Within r2SCAN ΔSCF on r2SCAN+rVV10 geometries, a C atom (in C3NiO3; bonded to O and Ni; one of 3 alike) of the adsorbed product of the step Ni(CO)4 → Ni(CO)3* + CO on β-Si3N4(0001) with 6.0 NH2 and 6.0 NH per nm² (coverage 0.67 per nm²) (remark: not checked against measurements; the product may have lower forms) is found to have an initial-state contribution to the C 1s core-level shift relative to C bonded to O and Ni in gaseous Ni(CO)4 of -1.68 eV.